LN-type SnZnO3, temperature: 300, carriers: electrons, doping: 19 by r2SCAN meta-GGA -> AMSET input longitudinal modulus 307 GPa
Ba2PI (space group R-3m, no. 166), temperature: 300, carriers: electrons, doping: 19 by r2SCAN meta-GGA -> AMSET input longitudinal modulus 48 GPa
Zn2CdSe3 (space group Cc, no. 9), temperature: 300, carriers: electrons, doping: 19 by strained cells' stresses (r2SCAN+rVV10) -> AMSET input longitudinal modulus 94 GPa